* PbZnTe2, sheet: HSE calculated max. energy gap near E_F 1.879 eV, calculated E_gap (HOMO-LUMO) 1.879 eV
* Rh₄Ti₃HfSi₄ (No. 6): GGA-PBEsol density of states within about 0.4 eV of the Fermi energy 0.702 states/eV per atom, modulus of rigidity (Hill average) 100.0 GPa, Young's modulus (Voigt–Reuss–Hill average) 257.9 GPa, maximum zone-centre vibrational frequency of the computational cell 412.3 1/cm, E_mix (ref. TiRhSi and HfRhSi, both Pnma) 3.695 meV atom⁻¹, ν (Hill average) 0.289
* Cd3HgS4 (P1), neutral Cd vacancy (site 6 of 6), 32-atom cell: r²SCAN mean outward relaxation of the nearest neighbours around the defect -0.087 Å, displacement d_max of the most displaced host atom 0.165 Å
* Ir₇Ti₄Si₆ (No. 229), substitutional vanadium on the Ti site, substituted fraction x = 1/8: optPBE-vdW (remark: doubtful: it includes the strain energy of another functional's geometry) substitutional energy 1.30 eV